With HSE06 hybrid DFT, we obtain for aluminum orthovanadate (Cmcm) (remark: with a line 82% as strong at 688 cm⁻¹) a frequency of the strongest infrared line in HSE06 of 430 cm⁻¹.
Calculations on Cd6MnO8 (Fm-3m) with HSE06 hybrid DFT (remark: with a line 91% as strong at 222 cm⁻¹) yield a frequency of the strongest infrared line in HSE06 of 460 cm⁻¹.
Calculations on Ca2V3O8 (C2/m) with HSE06 hybrid DFT (remark: with a line 92% as strong at 204 cm⁻¹) yield a frequency of the strongest infrared line in HSE06 of 569 cm⁻¹.
Calculations on Na2AlF5 (Cmcm) with HSE06 hybrid DFT (remark: with a line 82% as strong at 627 cm⁻¹) yield a frequency of the strongest infrared line in HSE06 of 335 cm⁻¹.